Simulation summary

| compound | symmetry | functional | result |
|---|---|---|---|
| K2PtTeSe | Imm2, orthorhombic | HSE06 | calculated energy band gap 1.8 eV |
| Tl2Pb2Ge2O7 | P-3m1 | r²SCAN | volume 18 Å^3/atom |